DFT (r2SCAN) predicts that oxygen vacancy near the a-HfO2/a-InGaZn4O7 interface (0.1 Å into the amorphous InGaZn4O7 from interface 2, total charge 0, reaction: the O vacancy + H2 → 2 H on its cations) (remark: one path at one site in one model; more than one step, with one saddle converged; only H's modes are counted; not checked against measurements) has a zero-point correction to the forward barrier (with hydrogen) of -0.178 eV, a zero-point correction to the forward barrier (with deuterium) of -0.126 eV, a zero-point correction to the reverse barrier (with hydrogen) of -0.123 eV, a zero-point correction to the reverse barrier (with deuterium) of -0.087 eV, a zero-point correction to the reaction energy (with hydrogen) of -0.054 eV and a zero-point correction to the reaction energy (with deuterium) of -0.038 eV.

DFT (r2SCAN) predicts that a regular O atom near the interface of amorphous Al2O3 on β-Ga2O3(-201) (3.4 Å into the amorphous Al2O3 from interface 2, total charge +1, reaction: O-H → H on another O, sought towards the channel's middle) (remark: one path at one site in one model; the products have a lower arrangement; only H's modes are counted; not checked against measurements) has a zero-point correction to the forward barrier (with hydrogen) of -0.147 eV, a zero-point correction to the forward barrier (with deuterium) of -0.104 eV, a zero-point correction to the reverse barrier (with hydrogen) of -0.149 eV, a zero-point correction to the reverse barrier (with deuterium) of -0.105 eV, a zero-point correction to the reaction energy (with hydrogen) of 0.002 eV and a zero-point correction to the reaction energy (with deuterium) of 0.001 eV.

DFT (r2SCAN) gives oxygen vacancy near the a-HfO2/a-In3GaZn2O8 interface (0.5 Å into the amorphous In3GaZn2O8 from interface 2, total charge +2, reaction: H in the O vacancy + H on a nearby anion → the vacancy + H2) (remark: one path at one site in one model; only H's modes are counted, with one too many at the saddle; not checked against measurements) a zero-point correction to the forward barrier (with hydrogen) of -0.074 eV, a zero-point correction to the forward barrier (with deuterium) of -0.052 eV, a zero-point correction to the reverse barrier (with hydrogen) of -0.017 eV, a zero-point correction to the reverse barrier (with deuterium) of -0.012 eV, a zero-point correction to the reaction energy (with hydrogen) of -0.057 eV and a zero-point correction to the reaction energy (with deuterium) of -0.040 eV.

DFT (r2SCAN) predicts that ordinary In–O bond in the vicinity of the interface of amorphous SiO2 on amorphous InGaZnO4 (1.8 Å into the amorphous InGaZnO4 from interface 1, total charge 0, reaction: among the atoms of In-O + HF, a step that breaks In-O, In-O, Zn-O, Zn-F, Zn-O and O-H and forms In-O, In-F, Zn-O, Zn-O and O-H) (remark: one path at one site in one model; a more direct path may be much lower; may include a change elsewhere in the stack; only H's modes are counted; not checked against measurements) has a zero-point correction to the forward barrier (with hydrogen) of -0.055 eV, a zero-point correction to the forward barrier (with deuterium) of -0.039 eV, a zero-point correction to the reverse barrier (with hydrogen) of -0.063 eV, a zero-point correction to the reverse barrier (with deuterium) of -0.044 eV, a zero-point correction to the reaction energy (with hydrogen) of 0.008 eV and a zero-point correction to the reaction energy (with deuterium) of 0.005 eV.

DFT (r2SCAN) gives a regular O atom near the interface of amorphous HfO2 on amorphous In2O3 (1.0 Å into the amorphous HfO2 from interface 1, total charge +1, reaction: O-H → H on another O, sought towards the channel's middle) (remark: one path at one site in one model; the start is hardly a minimum; only H's modes are counted, with one too many at the saddle; not checked against measurements) a zero-point correction to the forward barrier (with hydrogen) of -0.088 eV, a zero-point correction to the forward barrier (with deuterium) of -0.062 eV, a zero-point correction to the reverse barrier (with hydrogen) of -0.130 eV, a zero-point correction to the reverse barrier (with deuterium) of -0.092 eV, a zero-point correction to the reaction energy (with hydrogen) of 0.042 eV and a zero-point correction to the reaction energy (with deuterium) of 0.030 eV.

DFT (r2SCAN) predicts that a threefold-coordinated Si atom with three O neighbors and a dangling bond in the vicinity of the nitrided-SiO2/Si(001) interface (5.8 Å into the amorphous SiO2 from interface 1, total charge 0, reaction: Si• + H2 → Si-H + H) (remark: one path at one site in one model; only H's modes are counted; the same calculation in HSE06 missed its lab check) has a zero-point correction to the forward barrier (with hydrogen) of -0.164 eV, a zero-point correction to the forward barrier (with deuterium) of -0.116 eV, a zero-point correction to the reverse barrier (with hydrogen) of -0.058 eV, a zero-point correction to the reverse barrier (with deuterium) of -0.041 eV, a zero-point correction to the reaction energy (with hydrogen) of -0.107 eV and a zero-point correction to the reaction energy (with deuterium) of -0.075 eV.

DFT (r2SCAN) gives a C dangling-bond center (C occupying an outermost-layer Si site, three back bonds to C) near the interface in model 4 of SiO2 on the (0001) and (000-1) faces of 4H-SiC (0.9 Å into the 4H-SiC from interface 1, the Si face, (0001), of 4H-SiC against SiO2, total charge +1, reaction: C-H + H on an anion → bare C + H2) (remark: one path at one site in one model; the reactants have a lower arrangement; only H's modes are counted; the same calculation in HSE06 missed its lab check) a zero-point correction to the forward barrier (with hydrogen) of -0.261 eV, a zero-point correction to the forward barrier (with deuterium) of -0.184 eV, a zero-point correction to the reverse barrier (with hydrogen) of -0.007 eV, a zero-point correction to the reverse barrier (with deuterium) of -0.005 eV, a zero-point correction to the reaction energy (with hydrogen) of -0.253 eV and a zero-point correction to the reaction energy (with deuterium) of -0.179 eV.

DFT (r2SCAN) predicts that an unsaturated bond on a Ge atom bonded to three other Ge atoms, close to the interface of GeO2 on Ge(001) (0.9 Å into the Ge from interface 1, total charge 0, reaction: Ge• + H2 → Ge-H + H) (remark: one path at one site in one model; the end is hardly a minimum; only H's modes are counted; not checked against measurements) has a zero-point correction to the forward barrier (with hydrogen) of -0.141 eV, a zero-point correction to the forward barrier (with deuterium) of -0.100 eV, a zero-point correction to the reverse barrier (with hydrogen) of -0.024 eV, a zero-point correction to the reverse barrier (with deuterium) of -0.017 eV, a zero-point correction to the reaction energy (with hydrogen) of -0.118 eV and a zero-point correction to the reaction energy (with deuterium) of -0.083 eV.